{"formula": "Q³ α-cristobalite SiO2(101) surface (4.9 SiOH nm⁻²)", "case": "band of the bend of OH bonded to Si (mixed with the motion of the slab's own bonds; Si-O stretch of OH bonded to Si; the lower in wavenumber of 2 such; 2 modes per cell) at the reacting site before the step O-HfCl3* + MeNH2 → O-HfCl2(NHMe)* + HCl (earlier: HfCl4 binds at O-H and loses Cl as HCl), slab model with a cell area of 1.6 nm²", "xc": "r2SCAN+rVV10", "remark": "less sure, as it couples to atoms that were held", "share of the named motion in the band [%]": 65}